We ran HSE06+D3(BJ) on Pt3TeSe5 (space group Cm, monoclinic) and found that its electronic DOS in a window of about ±0.4 eV centered on the Fermi energy is 0.161 states/eV per atom.
When a neutral calcium antisite on the palladium site in Ca2RhPdN (space group P4/mmm, tetragonal) (cell size N_atoms = 40) is calculated with HISS (remark: doubtful: the average over energy may be far from the value at the Fermi level itself, and can even change the other way), the electronic DOS in a window of about ±0.4 eV centered on the Fermi energy is 0.298 states/eV per atom.
When phosphorus on the nitrogen site (next to 4 Ti and 2 W) in Ti2W2N3 (space group I4/mmm, tetragonal) (1 out of 15) is calculated with PBEsol, the electronic DOS in a window of about ±0.4 eV centered on the Fermi energy is 0.381 states/eV per atom.
We ran HISS+SOC on a neutral vacant silicon site (site 1 of 8) in TiV2WSi8 (space group P2, monoclinic) (cell size N_atoms = 36) and found that its electronic DOS in a window of about ±0.4 eV centered on the Fermi energy is 0.257 states/eV per atom.